First-principles data

We ran r2SCAN with HSE06 band edges on Al incorporated on the Zn sublattice in CaZn₂As₂ [P3̄m1, #164] and found that its transition level above valence band (+1/0) is 1.27 eV and its transition level below conduction band (+1/0) is 0.01 eV.
When a (101)-oriented U₄Al₇Si₅ surface [I4/mmm, #139] (a half layer of Al₂Si₂ termination above U₂Al) is calculated with DFT (r2SCAN), the tensile surface stress averaged over directions is 0.2 N/m.
We ran r2SCAN with HSE06 band edges on an In vacancy in ZrAuIn [F4̄3m, #216] (in the growth that favours it most) and found that its formation energy with Fermi level at valence band top (charge +3) is 2.91 eV, its formation energy with Fermi level at valence band top (charge +2) is 2.63 eV, its formation energy with Fermi level at valence band top (charge +1) is 2.85 eV, its formation energy with Fermi level at valence band top (charge 0) is 3.23 eV and its formation energy with Fermi level at valence band top (charge -1) is 3.75 eV.
We ran r2SCAN+U+rVV10 on CoSnBr₆ [C2/c, #15] and found that its energy above hull is 0.0 meV/atom, its density is 4.73 g/cm³ and its formation energy with spin-orbit coupling is -0.725 eV/atom.
We ran r2SCAN+U on a neutral O vacancy in PdCrO2 [R-3m] (O-rich) and found that its formation energy is 4.7 eV.
When a (101)-oriented IrGe surface [Pnma, #62] (Ge termination above Ir₂Ge) is calculated with DFT (r2SCAN), the outer atoms move out from slab middle (Ge) is -0.11 Å.
When the (10-11) surface of CaScMg6 [P-6m2] (ending in 2 Mg over 2 Mg and ScMg) is calculated with DFT (r2SCAN), the work function is 3.5 eV.
We ran DFT (r2SCAN) on a (110)-oriented BeCdSi₂As₄ surface [I4̄, #82] (CdSiAs₂ termination above As, from the bulk band edges) and found that its electron affinity is 3.7 eV.